First-principles data

Calculations on C₁₈H₂₆N₄NiO₄ (space group No. 2) with r2SCAN+rVV10 yield a hole effective mass along the b axis of 13 m_0.
With r²SCAN, we obtain for BaScBS₄ (space group No. 11) a hole effective mass along the b axis of 0.36 m_0, an effective mass of holes at 17° to the ab-plane normal of 2.9 m_0 and a hole band mass in a direction inclined at 17° to [100] of 6.4 m_0.
With r²SCAN, we obtain for Bi2(SeO3)3 (space group P21/c) an effective mass of holes in the [101̄] direction of 8.7 m_0, a hole effective mass along the b axis of 11 m_0 and a mh* at 7° from [101] of 19 m_0.
Calculations on Sr₈As₅H (space group No. 82) with r2SCAN+rVV10 yield a basal-plane hole effective mass of 0.97 m_0 and a hole eff. mass (c direction) of 1.4 m_0.
Calculations on barium strontium gallium arsenide (Ba₂SrGa₂As₄) (space group No. 12) with r2SCAN+rVV10 yield an effective mass of holes at 8° to the ab-plane normal of 0.31 m_0, a hole effective mass along the b axis of 0.95 m_0 and a hole band mass in a direction inclined at 8° to [100] of 0.99 m_0.
Calculations on potassium samarium thorium selenide (K₃Sm₃ThSe₈) (space group No. 166) with r2SCAN+rVV10 yield a basal-plane hole effective mass of 0.69 m_0 and a hole eff. mass (c direction) of 7.2 m_0.
With r2SCAN+U+rVV10, we obtain for magnesium iron bromide (MgFeBr₄) (space group No. 12) a m*h,a of 1.9 m_0 and a hole effective mass along the b axis of 5.6 m_0.
With r2SCAN+rVV10, we obtain for rubidium platinum antimonide (Rb₂PtSb₂) (space group No. 63) a hole eff. mass (c direction) of 0.86 m_0 and a m*h,a of 21 m_0.
Calculations on calcium indium neptunium nitride (Ca₃In₂NpN₆) (space group No. 12) with r²SCAN yield a mh* at 8° from [101̄] of 3.8 m_0, a mh* at 6° from [101] of 8.7 m_0 and a hole effective mass along the b axis of 8.9 m_0.
With r²SCAN, we obtain for PbCdGeO₅ (space group No. 15) a hole band mass in a direction inclined at 4° to [100] of 2.9 m_0, an effective mass of holes at 4° to the ab-plane normal of 4.3 m_0 and a hole effective mass along the b axis of 16 m_0.
With r2SCAN+U, we obtain for AgNiAlF6 (space group P-31c) a basal-plane hole effective mass of 9.6 m_0 and a hole eff. mass (c direction) of 4.9 m_0.
Calculations on NaBePO4 (space group I-4) with r²SCAN yield a basal-plane hole effective mass of 12 m_0 and a hole eff. mass (c direction) of 13 m_0.
Calculations on Li2PrDyO2Se2 (space group P4mm) with r²SCAN yield a basal-plane hole effective mass of 0.62 m_0 and a hole eff. mass (c direction) of 1.6 m_0.
Calculations on lithium barium neptunium selenide (LiBaNpSe₃) (space group No. 63) with r2SCAN+rVV10 yield a m*h,a of 1.3 m_0, a hole eff. mass (c direction) of 3.5 m_0 and a hole effective mass along the b axis of 3.8 m_0.
With r2SCAN+U, we obtain for calcium iron tungsten oxide (Ca₂FeWO₆) (space group No. 2) a mh* at 3° from [011] of 3.0 m_0 and a hole effective mass at 3° from the a* axis of 45 m_0.
Calculations on magnesium cadmium oxide (MgCd₃O₄) (space group No. 65) with r²SCAN yield a hole effective mass along the b axis of 0.51 m_0, a hole eff. mass (c direction) of 1.3 m_0 and a m*h,a of 1.4 m_0.